Simulation summary

SnGe4C (P3m1), (11-20) surface, 5.8 Å film by DFT-r2SCAN -> DOS within ~0.2 eV of EF 0.185 states/eV per atom
Ag3Sb (Pmmn), (100) surface, 7.2 Å film by DFT-PBE (remark: doubtful: it includes the strain energy of another functional's geometry) -> E_surf 0.42 J/m^2